{"formula": "amorphous InGaZnO4 quenched at 3 K/ps", "case": "O atom (bonded to 2 In and 2 Zn; 3.65 Å from the defect) at interstitial H (charge +1; as a hydroxyl; nearest metals Zn at 2.5 Å, In at 2.6 Å, Ga at 2.9 Å, Zn at 2.9 Å and Zn at 3.1 Å)", "xc": "HSE06 on r²SCAN geometries", "remark": "such values missed their lab check; a learned potential made the glass; includes a lasting rearrangement of the glass; the sign means little, as η is near 1", "quadrupole coupling C_Q of ¹⁷O [MHz]": -2.57}